DFT results

Calculations on the (0001) surface plane of Ba1 Mo3 Te3 (P63/m, #176) (film thickness 9.1 Å) with DFT-HSE06 (remark: doubtful: it includes the strain energy of another functional's geometry) yield a surface energy per unit area of 0.69 J/m^2.

With DFT-PBEsol, we obtain for the (010) surface plane of Au1 Sc1 Y2 (Imm2, #44) (film thickness 10.2 Å) a near-Fermi-level density of states (DOS, window half-width ≈ 0.2 eV) of 1.579 states/eV per atom.

With DFT (LDA), we obtain for the (100) surface of AgCuHgSiS4 (I-4) (5.5 Å film) an ionization potential (IP) of 5.92 eV.

Calculations on N substituting for C (next to 6 Ta) in Ta4VC5 (I4/mmm) (1 in 25) with DFT-r2SCAN (remark: doubtful: the cells may differ in a second way, such as a distortion that only some of them made, so their differences needn't come from the stated change) yield a near-Fermi-level density of states (DOS, window half-width ≈ 0.4 eV) of 0.391 states/eV per atom.

Calculations on the point defect V_Ag× in Ag1 Rh2 Zn3 (Cmmm, #65) (supercell of 24 atoms) with r²SCAN+D3(BJ)+SOC yield a near-Fermi-level density of states (DOS, window half-width ≈ 0.4 eV) of 0.250 states/eV per atom.

Calculations on the point defect V_P× (site 4 of 7) in Ga1 In7 P7 Sb1 (Cm, #8) (supercell of 32 atoms) with DFT-r2SCAN yield a mean outward relaxation of the nearest neighbours around the defect of -0.267 angstrom and a maximum host-atom displacement of 1.270 angstrom.

Calculations on In2SnSiO6 (P31m) with DFT-HSE06 yield a strong-absorption onset (α = 10 μm⁻¹) of 4.531 eV, an optical reflectance for 589 nm light of 8.865 %, a n(589 nm) of 1.848, an Im(ñ) at 589 nm of 0.000, a n(193 nm) of 1.913 and an Im(ñ) at 193 nm of 0.569.

Calculations on the point defect V_Nb× in Hf3 N8 Nb2 Zr3 (C2/m, #12) (48-atom supercell, referenced to the pure elements) with MS1 (remark: doubtful: it includes the strain energy of another functional's geometry) yield a defect formation energy of 0.46 eV.

Calculations on Co substituting for Ru in RuIr3 (P63/mmc) (1 in 6) with MS0 yield a near-Fermi-level density of states (DOS, window half-width ≈ 0.4 eV) of 1.050 states/eV per atom, a spin polarisation in the vicinity of the Fermi level of -2.72 %, a total magnetic moment per cell of 2.694 Bohr magnetons and a maximum local spin moment of 2.108 Bohr magnetons.

With vdW-DF2, we obtain for the (100) surface plane of Al1 Mg2 Pd5 (Pbam, #55) (film thickness 13.5 Å) (remark: doubtful: it includes the strain energy of another functional's geometry) a surface energy per unit area of 1.12 J/m^2.

With DFT-r2SCAN, we obtain for the point defect V_H× in Ca5 H1 P3 (P63/mcm, #193) (supercell of 36 atoms) a total magnetic moment per cell of 1 Bohr magnetons and a maximum local spin moment of 0.034 Bohr magnetons.

Calculations on the (0001) surface plane of Mg3 Sc3 Y1 (P63/m, #176) (film thickness 10.5 Å) with HSE03 yield a WF of 3.78 eV.

With DFT-r2SCAN, we obtain for the point defect Se_P in As2 Nb3 P2 Ta1 (C2, #5) (doped with 12.5% selenium) a cell length a of 4.812 angstrom, a cell length b of 11.61 angstrom, a length of lattice vector c of 4.811 angstrom, an average distance from the dopant site to its 6 nearest neighbors of 2.612 angstrom and a relative change in volume per atom of 0.633 %.

Calculations on the (100) surface of Cd6S5Te (C2) (18.9 Å film) with DFT-PBEsol yield an EA of 4.59 eV.

Calculations on Au1 V1 (P21/m, #11) with DFT-PBEsol yield a min. internuclear distance of 2.470 angstrom.

Calculations on the point defect Si_Al in L21 MnCu2Al (doped with 25% silicon) with r²SCAN+rVV10 yield a near-Fermi-level density of states (DOS, window half-width ≈ 0.4 eV) of 0.285 states/eV per atom, a total magnetic moment per cell of 15.09 Bohr magnetons and a maximum local spin moment of 3.876 Bohr magnetons.